Calculated properties

formula & space group & method & remark & mixing enthalpy with respect to Pmmm Pb4SSeTe2 and Pmmm Cd4SSeTe2 [meV per atom] \\
\hline
Cd5Pb3S2Se2Te4 & Fmmm & r²SCAN & doubtful: the cell and its end members may not have kept one structure & 42.14 \\
Cd3PbSSeTe2 & Fmmm & PET-OMAD-S (machine-learned potential) & doubtful: the cell and its end members may not have kept one structure & -10.73 \\